| Formula | Symmetry | Functional | E_exf (RPA) [meV/Å^2] |
|---|---|---|---|
| monoclinic Re3W2O2N8H5 | Cm | the RPA on parting layers (on PBEsol's orbitals, with r2SCAN+rVV10's spacing and relaxation) | 63.7 |